{"formula": "ordered TiNiGe0.5Si0.5 (110) surface", "sg": "Pmc2_1", "case": "9.7 Å thick film", "xc": "r2SCAN", "surface energy γ [J/m2]": 2.74}
{"formula": "Au5 Sr1 Zn1 (100) surface", "sg": "I-4m2", "case": "10.7 Å thick film", "xc": "r2SCAN", "surface energy γ [J/m2]": 0.93}
{"formula": "Ti4NbCo5", "sg": "P4/mmm", "case": "(110) surface, 8.2 Å film", "xc": "r2SCAN", "remark": "doubtful", "surface energy γ [J/m2]": 2.35}
{"formula": "211 MAX phase Ta2AlC (10-10) surface", "case": "5.3 Å thick film", "xc": "PET-OMat-S (machine-learned potential)", "surface energy γ [J/m2]": 2.63}
{"formula": "C5 Nb4 V1 (110) surface", "sg": "C2/m", "case": "5.9 Å thick film", "xc": "r2SCAN+SOC", "remark": "doubtful: it includes the strain energy of another functional's geometry", "surface energy γ [J/m2]": 3.21}
{"formula": "N2 S2 Sr5 (110) surface", "sg": "C2/m", "case": "13.4 Å thick film", "xc": "optB88-vdW", "remark": "doubtful: it includes the strain energy of another functional's geometry", "surface energy γ [J/m2]": 0.81}
{"formula": "Al5 Ni3 Ru2 (100) surface", "sg": "Cmmm", "case": "6.1 Å thick film", "xc": "PBEsol", "surface energy γ [J/m2]": 2.21}
{"formula": "Cu2InAlS2Se2", "sg": "C2", "case": "(100) surface, 13.8 Å film", "xc": "vdW-DF3-opt2", "remark": "doubtful: it includes the strain energy of another functional's geometry", "surface energy γ [J/m2]": 0.91}
{"formula": "Cu2 La1 P2 (100) surface", "sg": "I4/mmm", "case": "7.7 Å thick film", "xc": "r2SCAN+SOC", "surface energy γ [J/m2]": 1.13}
{"formula": "Ag1 Au1 La1 Pd1 (11-20) surface", "sg": "R3m", "case": "6.9 Å thick film", "xc": "r2SCAN+SOC", "remark": "doubtful: it includes the strain energy of another functional's geometry", "surface energy γ [J/m2]": 1.05}
{"formula": "Mg1 Sc1 Zn3 (001) surface", "sg": "Cmcm", "case": "6.5 Å thick film", "xc": "HSE06", "remark": "doubtful: it includes the strain energy of another functional's geometry", "surface energy γ [J/m2]": 1.28}
{"formula": "Mn (10-10) surface", "sg": "P6_3/mmc", "case": "8.5 Å thick film", "xc": "MEAM (force field)", "surface energy γ [J/m2]": 1.39}
{"formula": "ordered NbW0.5Mo1.5 (010) surface", "sg": "Cmmm", "case": "20.2 Å thick film", "xc": "HISS", "remark": "doubtful: it includes the strain energy of another functional's geometry", "surface energy γ [J/m2]": 3.37}
{"formula": "HfIrCoAl", "sg": "F-43m", "case": "(110) surface, 8.7 Å film", "xc": "HISS", "remark": "doubtful: it includes the strain energy of another functional's geometry", "surface energy γ [J/m2]": 2.44}
{"formula": "ZrCuSn", "sg": "P63mc", "case": "(11-20) surface, 4.4 Å film", "xc": "PBEsol", "surface energy γ [J/m2]": 1.46}
{"formula": "YGeS", "sg": "P4/nmm", "case": "(101) surface, 6.9 Å film", "xc": "HSE06", "remark": "doubtful: it includes the strain energy of another functional's geometry", "surface energy γ [J/m2]": 0.72}
{"formula": "Ga2 Ni2 Sr1 (010) surface", "sg": "Fddd", "case": "7.8 Å thick film", "xc": "optPBE-vdW", "remark": "doubtful: it includes the strain energy of another functional's geometry", "surface energy γ [J/m2]": 1.06}
{"formula": "SrOsO3", "sg": "C2/m", "case": "(001) surface, 16.4 Å film", "xc": "r2SCAN+rVV10", "surface energy γ [J/m2]": 1.10}
{"formula": "Sb1 Te1 Y2 (110) surface", "sg": "P4/mmm", "case": "9.2 Å thick film", "xc": "PBEsol", "surface energy γ [J/m2]": 0.55}
{"formula": "Ga1 Sb1 (100) surface", "sg": "I-4m2", "case": "5.5 Å thick film", "xc": "HSE06", "remark": "doubtful: it includes the strain energy of another functional's geometry", "surface energy γ [J/m2]": 0.21}
{"formula": "Au2 Pt7 (0001) surface", "sg": "P-31m", "case": "13.7 Å thick film", "xc": "vdW-DF-C09", "remark": "doubtful: it includes the strain energy of another functional's geometry", "surface energy γ [J/m2]": 2.25}
{"formula": "ordered PbS0.6Te0.4 (010) surface", "sg": "R-3m", "case": "8.7 Å thick film", "xc": "LDA", "remark": "doubtful: it includes the strain energy of another functional's geometry", "surface energy γ [J/m2]": 0.39}
{"formula": "Cd1 Pb2 Te3 (001) surface", "sg": "Immm", "case": "19.9 Å thick film", "xc": "SCAN+rVV10", "remark": "doubtful: it includes the strain energy of another functional's geometry", "surface energy γ [J/m2]": 0.47}
{"formula": "Ga2 La1 Ni1 Rh1 (100) surface", "sg": "P4/nmm", "case": "6.4 Å thick film", "xc": "r2SCAN+rVV10", "surface energy γ [J/m2]": 1.62}
{"formula": "CdHg3S2Te2", "sg": "R3m", "case": "(11-20) surface, 6.6 Å film", "xc": "HISS", "remark": "doubtful: it includes the strain energy of another functional's geometry", "surface energy γ [J/m2]": 0.19}
{"formula": "Ag1 Cu2 Ni1 (100) surface", "sg": "I4/mmm", "case": "7.5 Å thick film", "xc": "WC", "remark": "doubtful: it includes the strain energy of another functional's geometry", "surface energy γ [J/m2]": 1.88}
{"formula": "UFe2Si2", "sg": "I4/mmm", "case": "(100) surface, 7.8 Å film", "xc": "SOGGA", "remark": "doubtful", "surface energy γ [J/m2]": 2.74}
{"formula": "Cs2Rb2OAt2", "sg": "I4/mmm", "case": "(100) surface, 8.5 Å film", "xc": "HSE06", "surface energy γ [J/m2]": 0.15}
{"formula": "AuAg2Sn4", "sg": "C2/m", "case": "(001) surface, 5.5 Å film", "xc": "r2SCAN", "surface energy γ [J/m2]": 0.50}
{"formula": "FrTlCl3", "sg": "Fm-3m", "case": "(110) surface, 7.8 Å film", "xc": "HISS", "remark": "doubtful: it includes the strain energy of another functional's geometry", "surface energy γ [J/m2]": 0.10}
{"formula": "Cd1 Hg1 Se3 Zn1 (010) surface", "sg": "Cm", "case": "10.5 Å thick film", "xc": "Stillinger-Weber (force field)", "surface energy γ [J/m2]": 0.73}
{"formula": "Br3 Ni1 Rb1 (11-20) surface", "sg": "P6_3/mmc", "case": "10.9 Å thick film", "xc": "HSE06", "remark": "not the ground state", "surface energy γ [J/m2]": 0.13}